r2SCAN + spin-orbit coupling run on triclinic Ag2Mo2O7, hole carriers finished: thermopower S with 1e+18 carriers/cm³ at 600 K = 758 μV/K, thermopower S with 1e+19 carriers/cm³ at 600 K = 559 μV/K, thermopower S with 1e+20 carriers/cm³ at 600 K = 362 μV/K, thermopower S with 1e+21 carriers/cm³ at 600 K = 175 μV/K
r2SCAN + spin-orbit coupling run on KBiO2 in C2/c, CB electrons finished: thermopower S with 1e+18 carriers/cm³ at 600 K = -543 μV/K, thermopower S with 1e+19 carriers/cm³ at 600 K = -346 μV/K, thermopower S with 1e+20 carriers/cm³ at 600 K = -161 μV/K, thermopower S with 1e+21 carriers/cm³ at 600 K = -45 μV/K